DFT results

Task: estimate the r2SCAN meta-GGA result for ScIrPdZn [F-43m].
Answer: Re ε_r at 633 nm wavelength -7.6 and absorptive part ε_2 of the complex permittivity for 633 nm light 15

Task: estimate the r2SCAN meta-GGA result for TaPt₈Ga₂ [C2/m].
Answer: electric field gradient V_zz at Ta -7.15 ×10²¹ V/m², electric field gradient asymmetry η at the tantalum nucleus 0.87, Ta quadrupolar coupling constant C_Q (absolute value) 548 MHz, highest pure quadrupole resonance frequency of tantalum 108 MHz, electric field gradient V_zz at Ga 5.00 ×10²¹ V/m² and electric field gradient asymmetry η at the gallium nucleus 0.61

Q: What does r2SCAN meta-GGA give for Y₂TiMnSi₂ [P4̄m2]?
A: The net magnetization is 0.088 T and the DOS spin polarization at E_F is -69 %.

Task: estimate the r2SCAN meta-GGA result for Zr₆NiS₂ [P6̄2m].
Answer: V/N 18.4 A^3/atom